DFT results

HSE06 predicts that Ce replacing Mg in B1 MgO (q = +2) has an isotropic on-site force constant of Ce of 28.5 eV/Å². r²SCAN gives Ce at a substitutional site in C (#227) (q = +2) an on-site force constant of Ce along the softest direction of 32.1 eV/Å², an on-site force constant of Ce along the intermediate principal axis of 32.1 eV/Å² and a Ce self-force constant along the stiffest principal axis of 78.1 eV/Å².